CsLaPbF6 (P321), P3 order with 40% unlike pairs; CAM-B3LYP (remark: doubtful: it includes the strain energy of another functional's geometry); energy measured from that of the P3 ordering with an unlike-pair fraction of 60% 5.282 meV per atom